{"formula": "Ga₃N₂P", "sg": "P3m1", "case": "Si-for-Ga substitution (site 3 of 6), 1 in every 18 substituted", "xc": "PBEsol", "near-Fermi-level density of states (DOS, window half-width ≈ 0.4 eV) [states/eV per atom]": 0.112}
{"formula": "SnSi₇", "sg": "P4̄m2", "case": "neutral missing Si atom (site 3 of 4), 32-atom supercell", "xc": "PBE", "average displacement of first-nearest-neighbor atoms away from the defect site [Å]": -0.132, "largest displacement magnitude among host-lattice atoms [Å]": 0.165}
{"formula": "KNaH2S2", "sg": "Pm", "xc": "mBJ", "average electron effective mass [m_e]": 0.68}
{"formula": "ZnWO4", "sg": "C2/c", "case": "sheet, 2 layers", "xc": "HSE06@PBE", "VBM depth below vacuum [eV]": 8.91}
{"formula": "Si₅C₄Sn", "sg": "P1", "xc": "GFN1-xTB (tight binding)", "mean atomic volume [Å^3/atom]": 13.5}
{"formula": "CdHgSSe", "sg": "R3m", "xc": "PBE", "E_f [eV per atom]": -0.40}
{"formula": "TaSiC₂", "sg": "R3m", "case": "Al-for-Si substitution, 1 in every 7 substituted", "xc": "PBE", "near-Fermi-level density of states (DOS, window half-width ≈ 0.4 eV) [states/eV per atom]": 0.333}
{"formula": "CoRu(001) slab", "sg": "Cmcm", "case": "film thickness 11.7 Å", "xc": "PBEsol", "near-Fermi-level density of states (DOS, window half-width ≈ 0.2 eV) [states/eV per atom]": 1.432, "spin polarisation near the Fermi level [%]": -0.73, "largest on-site spin moment [Bohr magnetons]": 1.274}
{"formula": "Ni₂GeSi(001) slab", "sg": "P2₁/m", "case": "film thickness 11.3 Å", "xc": "r2SCAN", "theoretical band-gap energy [eV]": 0.00}
{"formula": "gamma-TiCu", "sg": "P4/nmm", "case": "(100) surface, 9.4 Å film", "xc": "PBE", "work function [eV]": 3.62}
{"formula": "Ga₅AlP₅As", "sg": "P1", "xc": "PBEsol", "mean atomic volume [Å^3/atom]": 20.8}
{"formula": "γ-CuBr", "sg": "F-43m", "case": "(110) surface, 11.9 Å film", "xc": "PBEsol", "surface energy [J/m²]": -0.03}